Computed values

sapphire (aluminium oxide), C replacing Al adjacent to C replacing O, charge 0, spin 1/2, about C1 symmetry, nucleus: O with 4 Al at 1.83 to 2.00 Å, 2.6 Å from the atom with the most spin by r2SCAN on HSE06 geometries (remark: in a test radical the isotropic part was over 25% off the all-electron value) → ¹⁷O Fermi contact term -32.9 MHz, A_dip(¹⁷O) (A∥ = A_iso + 2A_dip) -9.48 MHz
monoclinic hafnium dioxide (No. 14), Mg replacing Hf adjacent to S replacing O, charge -1, spin 1/2, on the O site with 3 Hf at a mean 2.08 Å, about C1 symmetry, nucleus: O with 2 Hf at 2.05 Å, 1 Mg at 2.21 Å and 1 S at 2.31 Å, 2.31 Å from the atom with the most spin by r2SCAN on HSE06 geometries (remark: this charge is never the stable one; in a test radical the isotropic part was over 25% off the all-electron value) → ¹⁷O Fermi contact term -88.7 MHz, A_dip(¹⁷O) (A∥ = A_iso + 2A_dip) -53.8 MHz
baddeleyite (zirconium oxide), Mn replacing Zr, charge -1, spin 2, about C1 symmetry, nucleus: O with 1 Mn at 1.89 Å and 2 Zr at 2.06 to 2.15 Å, 1.89 Å from the atom with the most spin by r2SCAN on HSE06 geometries (remark: in a test radical the isotropic part was over 25% off the all-electron value) → ¹⁷O Fermi contact term -0.30 MHz, A_dip(¹⁷O) (A∥ = A_iso + 2A_dip) 2.16 MHz